DFT results

Within DFT-LDA, Y₈Ge₃TeSe₄ in R-3m, No. 166 is found to have a density of states within about 0.4 eV of the Fermi energy of 0.266 states/eV per atom.
Within BEEF-vdW, In₅S₈ in I-4m2, No. 119 is found to have a density of states within about 0.4 eV of the Fermi energy of 0.745 states/eV per atom.
Within DFT (PBEsol), Cu₂NiAlTe₄ in I-42m, No. 121 is found to have a density of states within about 0.4 eV of the Fermi energy of 0.654 states/eV per atom and a Cu₃AlTe₄–Ni₃AlTe₄ mixing energy (I-42m endmembers as reference) of 6.923 meV atom⁻¹.
CrMn₅ in Amm2, No. 38 was studied in BEEF-vdW, where its density of states within about 0.4 eV of the Fermi energy equals 1.584 states/eV per atom.
Within BEEF-vdW, neutral interstitial Cu in Ta₄CuTe₄Se₄ in I-4m2, No. 119 (26-atom cell) is found to have a density of states within about 0.4 eV of the Fermi energy of 0.538 states/eV per atom.
A neutral Pd vacancy (6-fold site) in CaPdNi2 in R-3m (36-atom cell) was studied in HSE12, where its density of states within about 0.4 eV of the Fermi energy equals 0.243 states/eV per atom, its spin polarization P close to the Fermi level equals -16.61 %, its total spin magnetic moment of the cell equals 12.39 μB and its maximum atom-resolved spin moment equals 0.901 μB.
Fe2O3 in R-3c was studied in MS-B86bl, where its density of states within about 0.4 eV of the Fermi energy equals 0.285 states/eV per atom, its spin polarization P close to the Fermi level equals -97.41 % and its maximum atom-resolved spin moment equals 0.955 μB. Measurements on Fe2O3 (α, R-3c) find an ordered moment of 4.9 μB (for Fe, 4.2 K).
Within WC, Mg₂ZrPt₃ in P-3m1, No. 164 is found to have a density of states within about 0.4 eV of the Fermi energy of 0.494 states/eV per atom.
Within DFT (PBEsol), AgCu7 in Cmmm is found to have a density of states within about 0.4 eV of the Fermi energy of 0.294 states/eV per atom.
Ti₂Au in I4/mmm, No. 139 was studied in HISS, where its density of states within about 0.4 eV of the Fermi energy equals 0.364 states/eV per atom.
Sb substituting for Mo in MoAl5 in P6322 (1 in 8) was studied in mBEEF, where its density of states within about 0.4 eV of the Fermi energy equals 0.311 states/eV per atom.
Within DFT (PBEsol), TiAl3N4 in I4/mmm is found to have a density of states within about 0.4 eV of the Fermi energy of 0.267 states/eV per atom.
Neutral N at an interstitial site in PtPd₅ in C2/m, No. 12 (36-atom cell) was studied in DFT (PBEsol), where its density of states within about 0.4 eV of the Fermi energy equals 1.470 states/eV per atom.
A Zn dopant on a Ga site (7-fold site) in Y₃Cu₂Ga₇ in C2/m, No. 12 (1 in 21) was studied in HSE06 hybrid DFT, where its density of states within about 0.4 eV of the Fermi energy equals 0.281 states/eV per atom.
Within DFT (PBEsol), a neutral missing Ni atom in dinickel boride (Ni₂B) in Fm-3m, No. 225 (24-atom cell) is found to have a density of states within about 0.4 eV of the Fermi energy of 0.354 states/eV per atom.
A Cl dopant on a C site in Ti₂AlC MAX phase in P6₃/mmc, No. 194 (1 in 8) was studied in SOGGA, where its density of states within about 0.4 eV of the Fermi energy equals 0.454 states/eV per atom.
Neutral N at an interstitial site in Y₂AgGe₂ in P4/mbm, No. 127 (30-atom cell) was studied in DFT (PBEsol), where its density of states within about 0.4 eV of the Fermi energy equals 0.391 states/eV per atom.
Within DFT (PBEsol), a neutral Nb-on-Pd antisite defect (site 3 of 4) in YNb₂Pd₉ in P4/mmm, No. 123 (24-atom cell) is found to have a density of states within about 0.4 eV of the Fermi energy of 0.509 states/eV per atom.
A neutral Rh-on-vanadium antisite defect in Hf₂V₃Rh in R-3m, No. 166 (24-atom cell) was studied in rev-vdW-DF2, where its density of states within about 0.4 eV of the Fermi energy equals 0.930 states/eV per atom.
Within DFT (PBEsol), a Se dopant on a Te site (next to 3 Cu and 1 Sn) in Cu₂SnTe₃ in Cm, No. 8 (1 in 15) is found to have a density of states within about 0.4 eV of the Fermi energy of 0.239 states/eV per atom.
Hf₃Fe₂Ni in P4/mmm, No. 123 was studied in OFR2, where its density of states within about 0.4 eV of the Fermi energy equals 0.750 states/eV per atom.
Neutral interstitial Co in SrCo₂Ga₃ in Cmcm, No. 63 (24-atom cell) was studied in r2SCAN+rVV10, where its density of states within about 0.4 eV of the Fermi energy equals 0.573 states/eV per atom, its spin polarization P close to the Fermi level equals -26.13 %, its total spin magnetic moment of the cell equals 8.826 μB and its maximum atom-resolved spin moment equals 1.788 μB.
A W dopant on a Hf site in HfCoGe₂ in P4/nmm, No. 129 (1 in 8) was studied in BLYP, where its density of states within about 0.4 eV of the Fermi energy equals 0.628 states/eV per atom.
A neutral Al vacancy (site 2 of 2) in V12MnAl3 in Pmmm (32-atom cell) was studied in r2SCAN meta-GGA, where its density of states within about 0.4 eV of the Fermi energy equals 1.145 states/eV per atom.